Calculated properties

Formula & Space group & Theory & E$_{form}$ [eV/atom] \\
\hline
Fe8Al4C & Pmm2 & r2SCAN meta-GGA & -0.08 \\